Calculated properties

formula, system, method, remark, closest O(ads)–Ir(surf) contact [Å], maximum O-H bond length within the adsorbate [Å]
H2O/Ir(111) precovered with hfac at a density of 1.9 nm⁻², "1.61 nm² cell, hfac: hexafluoroacetylacetonate", rev-vdW-DF2, "the layer rearranges into a higher form than its reference, and a lower one may exist", 2.19, 1.00